intermetallic FeIr₂Co₄ in Amm2, No. 38
functional: DFT-r2SCAN
density of states within about 0.4 eV of the Fermi level: 0.885 states/eV per atom
spin polarisation near the Fermi level: -39.77 %
largest spin moment on one atom: 3.139 μB
energy of mixing from Ir3Co4 and Fe3Co4 in the I4/mmm structure: -33.73 meV/atom

Ta₃TiC₃Si in Cm, No. 8, neutral Vac_Ta (site 3 of 3), 24-atom host supercell
functional: HISS
density of states within about 0.4 eV of the Fermi level: 0.223 states/eV per atom